Computed values

| Crystal | Symmetry | measured | Functional | Net moment [μB/atom] |
|---|---|---|---|---|
| Rh2O3(II)-type ferric oxide | Pbcn | Fe2O3 (γ): saturation moment per atom 0.46 μB (0 K) | r²SCAN+U | 0.0 |